Calculated properties

Formula; Symmetry; Case; Functional; Result
diamond (C); -; aluminum-beryllium pair (Al(C)–Be(C)), charge 0, spin 1/2, about Cs symmetry, nucleus: Be with 6 C at 1.63 to 1.89 Å and 1 Al at 1.94 Å, part of the defect, 3.4 Å from the atom with the most spin; DD-PBE0 on HSE06 geometries; "isotropic ⁹Be hyperfine coupling a 0.66 MHz; axial ⁹Be hyperfine coupling b (A∥ = a + 2b) -0.33 MHz; quadrupole coupling eQVzz/h of ⁹Be 1.54 MHz; net spin on the atom (in its Voronoi cell) 0.009 electrons"
GaN; -; manganese-beryllium pair (Mn(Ga)–Be(i)), charge +2, spin 2, about Cs symmetry, nucleus: Be with 3 N at 1.64 to 1.68 Å and 6 Ga at 2.24 to 2.61 Å, part of the defect, 3.84 Å from the atom with the most spin; HSE06; "isotropic ⁹Be hyperfine coupling a -1.18 MHz; axial ⁹Be hyperfine coupling b (A∥ = a + 2b) -0.25 MHz; quadrupole coupling eQVzz/h of ⁹Be 1.85 MHz; field-gradient asymmetry η 0.16; net spin on the atom (in its Voronoi cell) 0.012 electrons; net s spin on the atom (in its PAW sphere) 0.003 electrons"
3C-SiC; F-43m; Be on Si's site, 3C polytype, charge 0, spin 1, about C2v symmetry, nucleus: Be with 2 C at 1.78 to 1.79 Å, part of the defect, 2.11 Å from the atom with the most spin; HSE06; "isotropic ⁹Be hyperfine coupling a 4.98 MHz; axial ⁹Be hyperfine coupling b (A∥ = a + 2b) 0.87 MHz; quadrupole coupling eQVzz/h of ⁹Be -1.63 MHz; field-gradient asymmetry η 0.37; net spin on the atom (in its Voronoi cell) 0.137 electrons; net s spin on the atom (in its PAW sphere) -0.006 electrons"
h-BN; #194; beryllium-carbon pair (Be(B)–C(B)), at the measured lattice, charge -1, spin 1/2, about Cs symmetry, nucleus: Be with 3 N at 1.55 to 1.56 Å, part of the defect, 2.53 Å from the atom with the most spin; PBEsol on HSE06 geometries; "isotropic ⁹Be hyperfine coupling a 0.00 MHz; axial ⁹Be hyperfine coupling b (A∥ = a + 2b) -0.19 MHz; quadrupole coupling eQVzz/h of ⁹Be 2.34 MHz; net spin on the atom (in its Voronoi cell) 0.012 electrons"